Q: What does CCSD(T)//ωB97X-D3(BJ) give for the gas-phase ion-pair formation e⁻ + AlCl(SMe) → Al(SMe)⁺ + Cl⁻ + e⁻ (remark: not checked against measurements)?
A: The 0 K thermochemical threshold energy is 8.07 eV.

Task: estimate the B3LYP-D4/C-PCM result for rupture of the Si–O bond of SiF$_{3}$-OSiH$_{3}$ (a molecular model of SiO$_{2}$) on water attack assisted by 1,2-diaminoethane in aqueous medium (3 additional explicit H₂O, etchant at 1 mol L⁻¹, associative reaction path) (remark: this method missed its lab check; another path, with a much lower barrier, may be taken instead).
Answer: Gibbs free energy at 25 °C of the upper point relative to the lower point (points taken from the ωB97M-V barrier) 52.5 kJ mol⁻¹

Task: estimate the RPBE ΔSCF on r²SCAN+rVV10 geometries result for a Si atom (in SiH; bonded to H, and to 3 Co of the surface) of reacted SiH2I2 (split into SiH (on Co), H (on Co) and 2 × I (on Co)) on bare Co(0001) surface (surface coverage 1.19 nm⁻²) (remark: not checked against measurements; other products may be lower).
Answer: Si 2p3/2 XPS chemical shift vs. Si bonded to 2 H and 2 I in SiH$_{2}$I$_{2}$ vapor with the adsorbate-free surface's work function added -4.06 eV

Q: What does scalar-relativistic r²SCAN give for a free pair of neutral copper and ruthenium atoms (head-on approach along the lowest potential curve found, at the stated c.m. energy) (remark: not checked against measurements)?
A: The distance of closest approach at 1 eV is 1.773 Å, the distance of closest approach at 3 eV is 1.681 Å, the distance of closest approach at 10 eV is 1.507 Å, the distance of closest approach at 30 eV is 1.289 Å, the distance of closest approach at 100 eV is 1.040 Å and the distance of closest approach at 300 eV is 0.817 Å.

Task: estimate the HSE06 ΔSCF on r²SCAN geometries result for a Zn atom (neighbours O at 1.89, 2.01, 2.01 and 2.14 Å; nearest metal Zn at 2.72 Å; 2.88 Å from the defect) at interstitial H (charge +1; as a hydroxyl; nearest metals In at 2.6 Å, In at 2.7 Å, In at 2.8 Å, Ga at 2.8 Å and Zn at 2.9 Å) in a-InGaZnO$_{4}$ model prepared by cooling at 270 K/ps (remark: not checked against measurements; a learned potential made the glass; includes a lasting rearrangement of the glass; without the cell's charged background, about 0.2 eV higher per unit of positive charge).
Answer: Zn 2p core-level binding energy shift relative to the Zn average in the defect-free film 0.34 eV

Task: estimate the HSE06 + transition-state theory with a kT/h prefactor result for a Si dangling bond (backed by three Si, a centre of the Pb family) near the interface of Si(110)/SiO$_{2}$ interface (0.9 Å into the Si from interface 1, total charge 0, reaction: Si• + HF → Si-F + H) (remark: one path at one site in one model; the released atom ends up bonded, not free; not checked against measurements).
Answer: log10 of the ZPE-corrected forward rate constant in s⁻¹ at 125 °C 2.5, log10 of the ZPE-corrected forward rate constant in s⁻¹ at 400 °C 7.0, log10 k$_{r}$ (s⁻¹, ZPE-corrected, T = 125 °C) -1.0 and log10 k$_{r}$ (s⁻¹, ZPE-corrected, T = 400 °C) 4.9

Task: estimate the RPBE on r²SCAN geometries result for Ru-site Ir in amorphous Ru$_{50}$Ti$_{50}$ (mean across local environments, one per site) (remark: not checked against measurements; a learned potential made the glass).
Answer: ΔE$_{sub}$, reference: bulk Ir, bulk Ru -0.63 eV

Q: What does transition-state theory on optB88-vdW//r²SCAN+rVV10 give for the reaction [C4H11O3P]* + Ru(tmm)(CO)3 → [C4H11O3P]Ru(tmm)(CO)2* + CO (Ru(tmm)(CO)3 = tricarbonyl(trimethylenemethane)ruthenium) at a full inhibitor layer of butylphosphonic acid (bound by BuPO3H2 + OH* → PC4H10O3* + H2O; 3.3 per nm²) on a-HfO$_{2}$ (6.7 OH/nm²) (cell footprint 1.19 nm², gas pressure set to 10 Pa) (remark: not checked against measurements; one patch of a glass that a learned potential made; with estimated vibrations)?
A: The log10 of net reaction events per site per second at 150 °C, disregarding competing reactions is -19.0, the log10 of net reaction events per site per second at 250 °C, disregarding competing reactions is -15.4 and the log10 of net reaction events per site per second at 350 °C, disregarding competing reactions is -13.0.

Q: What does PBEsol on HSE06 geometries give for $\mathrm{Se_{Si}}$–$\mathrm{Vac_{Si}}$ in silicon (charge +1, spin 1/2, about Cs symmetry, nucleus: Si with 3 Si at 2.34 Å, with the most spin)?
A: The integrated spin magnetization in the atom's Voronoi volume is 0.382 electrons.

Task: estimate the r²SCAN+rVV10 result for GeH$_{4}$ on hydroxylated α-cristobalite SiO$_{2}$(101) with 4.9 Q3 silanols per nm² (adsorbed as the whole molecule, 0.61 per square nanometre) (remark: this method missed its lab check).
Answer: adsorbate binding energy E$_{b}$ (more negative = stronger binding) -0.22 eV

Task: estimate the RPBE on rescaled r²SCAN geometries result for a freestanding 0.73-nm-thick (111)-oriented thin film of molybdenum (space group Im$\bar{3}$m, no. 229) (8 atomic planes, ordered array of 5.8 H adatoms per nm² on the upper surface) (remark: this method missed its lab check on elements' work functions).
Answer: (Φ$_{top}$ + Φ$_{bottom}$)/2 3.90 eV

Task: estimate the scalar-relativistic r²SCAN result for a free pair of neutral germanium and indium atoms (pair potential normalized to the Coulomb repulsion of the bare nuclei, lowest electronic state obtained) (remark: not checked against measurements; the basis may hold a barely bound electron too tightly).
Answer: screening function at an interatomic distance of 0.45 Å 0.0643

Task: estimate the ωB97M-V//ωB97X-D3(BJ) result for the gas-phase ion-pair formation e⁻ + IrH(PF3)3 → IrH(PF3)2⁺ + PF3⁻ + e⁻ (remark: not checked against measurements).
Answer: 0 K thermochemical threshold energy 10.37 eV

Q: What does DD-PBE0 on r²SCAN geometries give for an extra Mo atom in phosphosilicate glass with one P to eight Si (charge 0, mean over cells' lowest sites) (remark: not checked against measurements; the glass is a bond-switching model; an electronic state is unsure)?
A: The solution energy relative to a free molybdenum atom is -0.81 eV.

Q: What does r2SCAN give for an O atom (bonded to 3 In and 1 Zn at 1.91 to 2.23 Å) in a-In-Zn-O (cation ratio In:Zn = 5:1) (quenched structure 2, no defects) (remark: such values missed their lab check; a learned potential made the glass)?
A: The NQCC C_Q for ¹⁷O is -1.28 MHz and the η$_{Q}$ is 0.35.

Q: What does optB88-vdW//rev-vdW-DF2 give for scission of surface-bound CH$_{3}$C(C)CH into surface-bound CH$_{3}$CCH and a carbon adatom on the Al/Ni termination of NiAl(110) (remark: not checked against measurements)?
A: The reaction energy with each species adsorbed separately is 0.05 eV.

Q: What does r²SCAN+rVV10 give for W(CO)$_{6}$ adsorbed on the clean Rh(111) surface (adsorbed as the whole molecule, 1.01 per square nanometre) (remark: this method missed its lab check; at best metastable, as a reacted form is lower in r2SCAN+rVV10)?
A: The adsorbate binding energy E$_{b}$ (more negative = stronger binding) is -0.64 eV.

Q: What does harmonic transition-state theory on RPBE//rev-vdW-DF2 give for the reaction Ru(EtCp)2* → Ru(cyclo[C(CHCH3)CHCHCHCH])(EtCp)* + H* on Ru(0001) precovered with 5.0 H per nm² (1.59 nm² cell) (remark: the search may have missed a lower arrangement of the layer; any barrier to entering the layer is left out; may be too fast, as any rise to the separated fragments isn't counted)?
A: The log10(s$_{r}$) at 300 °C, with s$_{r}$ the reactive sticking coefficient without blocking by the layer is -16.3.

Q: What does CCSD(T)//PBE0-D3(BJ) give for the gas-phase reaction AlMe2Cl(PMe3) → AlMe2Cl + PMe3?
A: The reaction enthalpy for bond cleavage at 298 K is 101.8 kJ mol⁻¹.

Task: estimate the r²SCAN-D4//ωB97X-D3(BJ) result for gaseous CH2I (name: iodomethyl radical) (remark: not checked against measurements).
Answer: vertical ionization energy 8.54 eV, EA_v 0.26 eV, adiabatic electron affinity 0.94 eV and vertical detachment energy (VDE) of the anion 1.71 eV

Q: What does LDA give for AlN (wurtzite), Mg content 16.7% and Hf content 16.7% of cation sites ((0001) layer biaxially strained by -1%, one Al$_{32}$Mg$_{8}$Hf$_{8}$N$_{48}$ quasirandom cell, no configurational averaging) (remark: the same calculation in r2SCAN+rVV10 missed its lab check)?
A: The thickness coupling coefficient kt² is 16.2 %.

Q: What does ωB97M-V//ωB97X-D3(BJ) give for Br⁻ formation from gaseous MoBr(CO)3 by electron-induced ion-pair dissociation, leaving Mo(CO)3⁺ (remark: not checked against measurements)?
A: The 0 K thermochemical threshold energy is 7.60 eV.

Q: What does HSE06 give for $\mathrm{N_{i}}$ in boron nitride (space group F$\bar{4}$3m, no. 216) (charge +1, spin 1, about D2d symmetry, nucleus: B with 4 N at 1.49 to 1.57 Å, 1.49 Å from the atom with the most spin, mean of 4 alike) (remark: in a test radical the isotropic part was over 25% off the all-electron value)?
A: The ¹¹B isotropic HFCC is 8.44 MHz and the A$_{dip}$(¹¹B) (A∥ = A$_{iso}$ + 2A_dip) is 4.39 MHz.

Q: What does PBEsol ΔSCF on r²SCAN+rVV10 geometries give for an N atom (in C5H15N2Si; bonded to 2 C and Si; one of 2 alike) of the adsorbed product of the step N-H* + SiMe2(NMe2)2 → N-SiMe(NMe2)2* + CH4 on β-Si$_{3}$N$_{4}$(0001) termination carrying 6.0 NH$_{2}$ + 6.0 NH per nm² (surface coverage 0.67 nm⁻²) (remark: not checked against measurements; the product may have lower forms)?
A: The N 1s binding energy shift relative to N bonded to 2 C and one Si in gas-phase SiMe2(NMe2)2 is -1.19 eV.